Computed values

1. Au3As (Pm-3m): DFT (LDA) calculated bandgap energy 0.28 eV